DFT-r2SCAN run on monoclinic MgSi in P2₁/m, (10-2) face finished: vacuum work function = 3.06 eV
DFT-r2SCAN run on cubic Co₂TiIn in Fm-3m, (331) face finished: vacuum work function = 4.10 eV
DFT-r2SCAN run on tetragonal Mn₃CoPd₂ in P4/mmm, (102) face finished: vacuum work function = 4.10 eV
DFT-r2SCAN run on KCo2N2 in I4/mcm, (001) surface finished: vacuum work function = 1.12 eV